* (10-10)-oriented wurtzite MgTe surface in P63mc, #186, 8.0 Å film: DFT-PBE ionization energy 5.8 eV
* demicheleite-(I) (BiSI) in Pnma, #62, (010) slab, 6.2 Å film: HSE06@PBE ionization energy 6.0 eV [experiment: BiSI (Pnma): ionisation energy 6.1 eV (approximate; BiOI contamination observed on sample surface)]
* (11-20)-oriented Al2NP surface in P3m1, #156, 5.2 Å film: DFT (LDA) ionization energy 5.5 eV
* AlP, (110) film, about 10 Å thick: HSE06@PBE ionization energy 6.2 eV
* B3N2P in Imm2, (100) surface, 5.5 Å film: HSE06@PBE ionization energy 6.5 eV
* (110)-oriented chalcopyrite CuGaSe2 surface, 4.0 Å film: PBE+U ionization energy 6.0 eV
* WSeTe in P-3m1, #164, 2D slab, 2 layers: rSCAN ionization energy 4.3 eV
* α-quartz GeO2 in P3121, (0001) surface, 5.8 Å film: PBE+D3(BJ) ionization energy 8.1 eV
* (110)-oriented HfZrO4 surface in I41/a, #88, 3.6 Å film: RPBE ionization energy 5.9 eV
* (110)-oriented CsCl-type CsH surface in Pm-3m, #221, 10.9 Å film: DFT-PBE ionization energy 2.8 eV
* (100)-oriented Te8S surface in C2, #5, 11.0 Å film: DFT-PBEsol (remark: doubtful: the k-points may have missed a band edge, or a crossing of bands) ionization energy 4.8 eV
* (110)-oriented CaHF surface in F-43m, #216, 11.5 Å film: PBE+D3(BJ) ionization energy 5.0 eV
* LiF in Fm-3m, (001) surface, 5.9 Å film: MS2 ionization energy 7.9 eV [experiment: LiF (Fm-3m): ionisation energy 12 eV (approximate value, top of F 2p valence band)]
* HfZrPtS6, 2D slab: DFT-PBE ionization energy 6.4 eV
* BiSbS2I2 in Pmn21, #31, 2D slab, 2 layers: r2SCAN+D3(BJ) ionization energy 5.9 eV
* (11-20)-oriented PbSnSeTe surface in R3m, #160, 4.5 Å film: DFT-PBE ionization energy 4.7 eV
* (100)-oriented Ga3AsSb2 surface in I-4m2, #119, 4.2 Å film: DFT-PBE ionization energy 4.8 eV
* tetragonal BaSnF4, 2D slab, 2 layers: r2SCAN+D3(BJ) ionization energy 5.9 eV
* ZrTiS4 in P21/m, (010) surface, 3.7 Å film: DFT-PBEsol ionization energy 6.2 eV
* (110)-oriented SnSSe surface in Imma, #74, 10.6 Å film: PBE+D3(BJ) ionization energy 5.8 eV
* rock-salt RbBr in Fm-3m, (110) surface, 14.9 Å film: r2SCAN+D4 ionization energy 5.7 eV
* α-Bi2Se3, 2D slab, 2 layers: PBEsol+D3(BJ) ionization energy 5.5 eV
* (11-20)-oriented InAlAsSb surface in P3m1, #156, 6.5 Å film: DFT-PBEsol ionization energy 5.1 eV
* MoSSe in P63mc, sheet, 4 layers: r2SCAN+rVV10 (remark: doubtful) ionization energy 3.7 eV